The etch step CHF3(g) → CHF2 (on 2 Zr) + F (on 1 Zr) (CHF3 breaking its C-F bond) on clean (100) surface of ZrN (1.36 nm² cell) was studied in r²SCAN+rVV10 (remark: its electronic state is in doubt), where its F-C distance at the transition state (a bond that the reaction breaks) equals 1.70 Å and its lower bound on the transition state's imaginary frequency equals 761 cm-1.
Within r²SCAN+rVV10//rev-vdW-DF2, the reaction CoCp(CO)2* → CoCp(CO)* + CO* on Si-terminated CoSi2(111) precovered with 8.1 H per nm² (1.49 nm² cell) (remark: the same calculation in rev-vdW-DF2 missed its lab check on clean surfaces' barriers; the layer has a lower arrangement that the search missed; it binds differently on the clean surface) is found to have an energy of the transition state less that on the clean surface, both relative to the gas of 0.01 eV.
Within rev-vdW-DF2//r²SCAN+rVV10, the reaction Mg* + CH3CN(g) → Mg(CH3CN)* at a top Mg atom (originally bonded to 5 F) on (110) MgF₂ surface (1.58 nm² cell) (remark: not checked against measurements) is found to have a reaction energy of the ligand's uptake of -1.12 eV.
Within r²SCAN+rVV10, the band of the Si-O stretch of OH bonded to Si (mixed with the motion of the slab's own bonds; the lower in wavenumber of 2 such; one mode per cell) at the reacting site before the step O-H* + O-HfI3* → (O)2HfI2* + HI (earlier: HfI4 binds at O-H and loses I as HI) on amorphous SiO2 with 4.1 OH per nm² (1.5 nm² cell) (remark: one small patch, and a learned potential made the glass) is found to have a mean length of the stretching bonds of 1.615 Å, a Cartesian force constant between the bond's two atoms (along the bond) of 28.7 eV/Å² and a share of the named motion in the band of 66 %.
A Zn atom (in C2H5Zn; bonded to C, and to 3 O of the surface) of the adsorbed product of the step O-H* + ZnEt2 → O-ZnEt* + C2H6 on TiN(111), with a full layer of O in the places of the next N, and H on one O in three (coverage 1.08 per nm²) was studied in PBEsol ΔSCF on r²SCAN+rVV10 geometries (remark: its lab check passed, but had no case like this; an idealized termination; its calibration, in a metal, may not carry over; the product may have lower forms), where its core-level Zn 2p3/2 binding energy (from the Fermi level, calibrated to one measured line) equals 1022.23 eV.
Within r²SCAN on HSE06 geometries, Ga-site Al next to Ga-site Ti in monoclinic Ga₂O₃ (charge 0, spin 1/2, on the Ga site with 6 O at a mean 2.00 Å and the Ga site with 6 O at a mean 2.00 Å, about C1 symmetry, nucleus: O with 2 Ga at 1.82 to 1.93 Å and 1 Ti at 2.01 Å, 2.01 Å from the atom with the most spin) (remark: the sign means little, as η is near 1) is found to have a quadrupole coupling eQVzz/h of ¹⁷O of -3.73 MHz.
Zn-site Cr in wurtzite ZnO (#186) (net spin 2 μB at charge +2 and 3 μB at charge +1) was studied in HSE06 + one-dimensional multiphonon theory (remark: from an extrapolated curve; other routes probably dominate; such values missed their lab check badly, and real capture can be far faster), where its direct multiphonon capture cross-section at 300 K (electron capture at charge +2) equals 2.7e-16 cm², its direct multiphonon capture cross-section at 150 K (electron capture at charge +2) equals 5.7e-16 cm², its direct multiphonon capture cross-section at 450 K (electron capture at charge +2) equals 1.6e-16 cm², its direct multiphonon capture coefficient at 300 K (electron capture at charge +2) equals 6.3e-09 cm³/s and its activation energy of the capture cross-section near 300 K (electron capture at charge +2) equals -0.03 eV.
The ligand transfer O* + NbF5 → O-NbF4* + F*, which hands F to a top In atom (originally bonded to 5 O) on bare bixbyite-type In₂O₃(111) (1.78 nm² cell) was studied in ωB97M-V//r²SCAN+rVV10 (remark: not checked against measurements; a higher saddle may lie on the way; includes a rearrangement of the surface), where its reverse barrier equals 0.66 eV.
Within RPBE, an isolated W adatom on Cu(100) whose top layer contains Ti at a fraction of 1/4 (remark: the same calculation in r2SCAN+rVV10 missed its lab check on metal adatoms; the adatom is metastable, as it's lower once it enters or rearranges the surface; the added element's arrangement is assumed) is found to have an adsorption energy from the free atom (negative if bound) of -4.396 eV.
the reaction O3* → O2* + O* on Rh(211) precovered with 2.8 CH2CHCH2 per nm² (1.07 nm² cell) was studied in RPBE//rev-vdW-DF2 (remark: the layer rearranges into a higher form than its reference, and a lower one may exist; no saddle, as the path falls straight to the products), where its energy of the proposed path's top above the separately adsorbed products equals 2.31 eV and its energy of the proposed path's top relative to the gas-phase reactant equals -1.56 eV.
Within r²SCAN molecular dynamics, the recoil ejection of N from the surface of initially bare cubic TaN(100), then modified (N replaced by O: 5.2 per nm²) (kick along the outward normal to the N atom, which has 4 N-Ta bonds to the surface and lies 2.38 Å below the highest atom, 0.77 nm² cell at 0 K, one trajectory after a recoil of 11.41 eV) is found to have a magnetic moment within the N's atomic spheres (at 4.39 fs) of 0.00 μB, a magnetic moment within the N's atomic spheres (at 9.15 fs) of 0.01 μB, a magnetic moment within the N's atomic spheres (at 14.41 fs) of 0.02 μB, a magnetic moment within the N's atomic spheres (at 20.74 fs) of 0.85 μB, a magnetic moment within the N's atomic spheres (at 30.18 fs) of 1.45 μB and a magnetic moment within the N's atomic spheres (at 42.77 fs) of 1.67 μB.
Within harmonic transition-state theory on r²SCAN+rVV10//rev-vdW-DF2, the Co(CO)₃(NO)* → Co(CO)₃* + NO* step on a mixed Co/Si-terminated CoSi(100) slab carrying 2.6 co-adsorbed N(CH₃)₂ per nm² (1.17 nm² cell) (remark: the same calculation in rev-vdW-DF2 missed its lab check on clean surfaces' barriers; the layer rearranges into a higher form than its reference, and a lower one may exist; no saddle, as the path falls straight to the products; the slab's lower magnetic state isn't used; may be too fast, as any rise to the separated fragments isn't counted) is found to have a log10 of the reaction probability per collision from the gas (300 °C, if the layer doesn't block it) of 0.0.